Calculated properties

* 4H-SiC(0001), with one OH on each top Si atom, band of the torsion of OH bonded to Si (mixed with the motion of the slab's own bonds; 3 modes per cell) at the reacting site before the step O-H* + HfCl4 → O-HfCl3* + HCl, 1.0 nm² cell: r²SCAN+rVV10 (remark: not checked against measurements; an idealized termination; less sure, as it couples to atoms that were held) IIR per cell (E ⊥ surface) 0.1 km/mol
* GaAlAs2 (P-4m2) with Zn on 12.5% of the Al sites (1.4×10²¹ cm⁻³), ordered alloy, periodic array of neutral dopants, at the undoped r2SCAN lattice, no spin-orbit coupling: r²SCAN (remark: not checked against measurements) depth of EF below the valence-band edge for rigid undoped-host bands with the same hole count 0.287 eV, density of states at the Fermi energy for a rigid-band model of the pristine host with equal hole density 7.6e+21 per eV per cm³
* clean InP(110), reaction In(CH3)3(g) → In(CH3)2* + CH3* (dissociative adsorption; In(CH3)2 goes to the P atom and CH3 to the In atom) at two bonded surface atoms (bare In and bare P), 1.47 nm² cell: r²SCAN+rVV10 (remark: other bonds change too; charges from the smooth valence density) Bader charge summed over the atoms from the gas phase, transition state -0.04 e
* aqueous conversion of [Ce(H3SiO4)2(H2O)6]²⁺ (dodecahedral, singlet, ligand bound by 2 O, protonated at O ×6) to [Ce(H3SiO4)2(H2O)5]²⁺ (dodecahedral, singlet, ligand bound by 2 O and 1 OH, protonated at O ×5 and coordinated O), balanced by liquid water; ligand, in any protonation state: silicate: LC-ωPBE-D3(BJ)/SMD//B3LYP-D4 with no outer waters (remark: not checked against measurements) standard Gibbs energy change at 25 °C 4.9 kJ/mol
* the gas-phase protolysis Sn(CH3)2Cl2 + HCl → Sn(CH3)Cl3 + CH4: ωB97X-D3(BJ) first reactant's reacting Sn–C bond length 2.11 Å, BO_Mayer(Sn–C) of the reacting bond in reactant 1 1.07, first reactant's Hirshfeld charge on tin 0.55 e, d(H–Cl) of the reacting bond in the second reactant 1.28 Å, Mayer bond order in reactant 2 of the H–Cl bond involved in the reaction 0.99
* bare La₂O₃(0001) in its hexagonal polymorph, ordered monolayer of the alcohol C4H10O (R-OH → RO* + H*, R = butyl, H* on a surface anion), 2.99 molecules/nm², 2 per cell: rev-vdW-DF2 (remark: includes a rearrangement of the surface) count of tail torsion angles in the gauche state 0 per cell, mean molecule–substrate bond count 3 per molecule, bond length ⟨r(O_mol–La_surf)⟩ 2.61 Å
* monoclinic HfO₂, substitutional C impurity at the O site paired with a vacancy on the O sublattice, 4-fold Hf-coordinated O site (mean distance 2.20 Å) and 3-fold Hf-coordinated O site (mean distance 2.08 Å), total magnetic moment 1 μB for q = -1 and 0 μB for q = -2, metastable configuration for q = -2: HSE (2-/-) CTL above the VBM 4.97 eV, (2-/-) CTL below the CBM 0.75 eV
* SiCl4 adsorbed on Co/Si-terminated CoSi(100) precovered with 1.9 (EtCp) per nm², 1.56 nm² cell: rev-vdW-DF2 nearest surface Co distance from adsorbate Cl 2.59 Å, length of the longest Cl-Si bond within the adsorbed species 2.07 Å
* reaction Al(acac)I* → AlI* + acac* on Al-terminated NiAl(100), acac: acetylacetonate: harmonic transition-state theory on r²SCAN+rVV10//rev-vdW-DF2 (remark: the same calculation in rev-vdW-DF2 missed its lab check on barriers) log10 k_fwd (s⁻¹) at 200 °C 1.6, log10 k_fwd (s⁻¹) at 300 °C 3.7, log10 k_fwd (s⁻¹) at 400 °C 5.2, log10 of the reverse rate coefficient in s⁻¹ per surface site at 300 °C, for unit coverages of the reacting species 5.2
* trigonal Al₃Pt₂ [P3̄m1, no. 164], freestanding 1.04-nm-thick (0001)-oriented thin film, slab of 10 atomic planes cleaved to leave Al 0.97 Å above the underlying Pt plane on each face, conduction along [11̄00] at 300 K: PBEsol + non-self-consistent spin-orbit coupling on rescaled r²SCAN geometries (remark: not checked against measurements) ballistic conductance per unit width for a Fermi level shift of -0.2 eV 6.97 G₀/nm, ballistic conductance per unit width for a Fermi level shift of -0.1 eV 6.46 G₀/nm, ballistic conductance per unit width for a Fermi level shift of +0.1 eV 5.39 G₀/nm, ballistic conductance per unit width for a Fermi level shift of +0.2 eV 5.15 G₀/nm
* monoclinic ZrO₂(1̄11) hydroxylated to 4.5 bridged OH groups/nm², N atom (bonded to H, C and N; donating an H bond to O) of intact adsorbed 1,2,4-triazole, areal coverage of 0.75 per square nanometer: PBEsol ΔSCF on r²SCAN+rVV10 geometries (remark: not checked against measurements) core-level N 1s binding-energy shift (relative to N bonded to H, C and N in gaseous triazole) -1.50 eV
* OH-terminated α-cristobalite SiO₂(101) bearing 4.9 single Si–OH groups per square nanometer, Sb atom (in C6H18SbSi2Zn; bonded to Zn and 2 Si) of the adsorbed product of the step O-ZnCl* + Sb(SiMe3)3 → O-Zn(Sb(SiMe3)2)* + SiMe3Cl (earlier: ZnCl2 binds at O-H and loses Cl as HCl), areal coverage of 0.61 per square nanometer: PBEsol ΔSCF on r²SCAN+rVV10 geometries (remark: its lab check passed, but had no case like this; its calibration, in a metal, may not carry over; the product may have lower forms) Sb 3d5/2 binding energy (referenced to the vacuum level of the adsorbate-free surface, calibrated to one measured line) 533.32 eV
* amorphous In-Ga-Zn-O (In:Ga:Zn = 1:3:6), Ga atom (neighbours O at 1.87, 1.87, 1.94, 2.01 and 2.01 Å; nearest metal Zn at 2.87 Å), pristine, quenched model 7: r²SCAN (remark: not checked against measurements; a learned potential made the glass) initial-state Ga 1s core-level binding energy shift relative to the Ga average in the defect-free film -0.20 eV
* hexagonal Ti₃SiC₂ [P6₃/mmc, no. 194], diffusion of interstitial Ag: PBEsol on r²SCAN geometries (remark: not checked against measurements) activation energy for migration within the (001) plane 0.06 eV, highest saddle-point energy along the Ag diffusion path relative to bulk Ag 2.22 eV
* tetragonal TiSrO₃, substitutional Au impurity at the Ti site, charge 0, spin 1/2, about C1 symmetry, nucleus: Sr with 12 O at 2.62 to 2.97 Å, 3.38 Å from the atom with the most spin: r²SCAN on HSE06 geometries (remark: this charge is never the stable one; some of the distortion may be the host's own; the isotropic part lacks core polarization) isotropic HFC of ⁸⁷Sr 1.22 MHz, ⁸⁷Sr anisotropic hyperfine coupling b (A∥ = a + 2b) -0.02 MHz
* (0001) surface of β-Si₃N₄ covered with NH₂ (6.0 nm⁻²) and NH (6.0 nm⁻²), reaction N-SiH(NMe2)2* + NH2 → N-SiH(NMe2)(NMeCH2)* + NH3 (hydrogen abstraction by a radical; following N-H* + SiH(NMe2)3 → N-SiH(NMe2)2* + HNMe2; the grafted Si is bonded to one NH of the surface), computational cell spanning 1.50 nm^2: RPBE//r²SCAN+rVV10 (remark: not checked against measurements; a lower path may exist) E_act (adsorbed reactants → TS) -0.01 eV, ΔE‡ relative to separated reactants -0.08 eV, reverse barrier height measured from the adsorbed product state 0.73 eV, effective barrier with desorption included (largest climb from any state to a later one along the reaction path) 0.01 eV
* diamond cubic Si, substitutional S atom paired with a vacancy, most stable geometry for each charge state: HSE (remark: the spin is unsure; a charge isn't stable at this strain) charge transition level ε(0/-1) relative to the VBM at +2% biaxial strain in the (001) plane, most favorable defect orientation 0.914 eV
* pristine p(2×2)-reconstructed Ge(100) with buckled dimers, C atom (bonded to H, 2 C and Ru; one of 9 alike) of intact adsorbed RuCp2, areal coverage of 0.78 per square nanometer: r²SCAN+rVV10 (remark: partly dissociated, with a bond stretched by over 18%) length of the C–H bond 1.08 Å, shortest C-C bond distance 1.42 Å, max. C-C bond distance 1.44 Å, length of the C–Ru bond 2.22 Å, height above the topmost non-hydrogen atom of the adsorbate-free surface 1.7 Å
* In dangling bond with two As and two O back-bonds close to the interface between Al₂O₃ and the In-terminated InAs(001) surface, 1.0 Å into the InAs from interface 1, the upper cation-terminated (001) face of InAs against Al2O3, total charge 0, reaction: In• + HF → In-F + H: RPBE (remark: one path at one site in one model; the released atom ends up bonded, not free; an end point may not be fully relaxed; may include a change elsewhere in the stack; the path dips below its start; the reactants have a lower arrangement; a carrier stays in the bands, so the reacting atoms have another charge; not checked against measurements) Ea (forward) 0.24 eV, reaction energy, ΔE -0.06 eV
* amorphous InGaZnO₄ slab bearing 6.9 OH per square nanometer of surface, band of the In-O stretch of O bonded to Ga, In and Sn (mixed with the Sn-O stretch of O bonded to Ga, In and Sn; one mode per cell) at the reacting site before the step O-SnMe3* + H2O → O-SnMe2(OH)* + CH4 (earlier: SnMe4 binds at O-H and loses Me as CH4), slab model with a cell area of 1.2 nm²: r²SCAN+rVV10 (remark: not checked against measurements; one small patch, and a learned potential made the glass) IIR per cell (E ⊥ surface) 3.1 km/mol
* Mg in place of Hf at the 180° domain wall on (100) in polar orthorhombic (Pca21) HfO2, with the tetragonal pattern reversed and the polar layers in register, charge -2, defect at (0, 0, 0) of the non-polar parent's cell, one defect per 51 Å² of wall, wall moving with oxygen crossing the cation plane: PBEsol on r²SCAN+rVV10 geometries (remark: not checked against measurements; uncorrected for its images' field, which can attract the wall) barrier to the wall stepping through the defect in the more favourable direction 0.028 eV, activation energy of the single wall step that crosses the defect, taken in the harder direction 0.499 eV, overall barrier to wall passage through the defect, lower-barrier direction 0.431 eV, overall DW propagation barrier across the defect site (harder direction) 0.499 eV
* wurtzite GaN, substitutional As impurity at the N site paired with a substitutional Fe impurity at the Ga site, charge +2, spin 5/2, about Cs symmetry, nucleus: Ga with 3 N at 1.89 to 1.90 Å and 1 As at 2.42 Å, 4.0 Å from the atom with the most spin, mean of 2 alike: DD-PBE0 on HSE06 geometries (remark: a state with opposed spins is lower; not HSE06's ground state) ⁶⁹Ga nuclear quadrupole coupling eQV_zz/h 49.1 MHz, Voronoi atomic spin population ρ 0.037 electrons
* W-substituted α-Ga₂O₃ (R-3c) ([W] = 2.6×10²¹ cm⁻³, 6.25% of Ga sites), neutral dopants in a periodic supercell, undoped r2SCAN lattice parameters, without SOC: r²SCAN (remark: not checked against measurements) ratio of doped to pristine conduction band velocity where EF would lie with one electron per dopant, corrected for the array's zone folding 0.97, conduction-band spectral weight after unfolding, at the energy one electron per impurity atom would reach 92 %, proportion of conduction-band wavefunction weight on W sites at EF assuming one electron per dopant 3.4 %, projection of the pristine host conduction band onto the atom the dopant replaces, at the Fermi energy assuming one electron per dopant 3.2 %
* Pt(CO) on Si-terminated PtSi(011) (cell axes b < a < c) pre-covered with 15.8 Si/nm², periodic surface cell of 1.58 square nanometres: rev-vdW-DF2 (remark: this method missed its lab check on clean surfaces; the surface itself rearranges; the search may have missed a lower arrangement of the layer) formation energy w.r.t. Pt(s) + CH₄(g) + H₂O(g) + H₂(g) 0.40 eV, adsorption energy difference from the bare surface (positive if weaker) -0.79 eV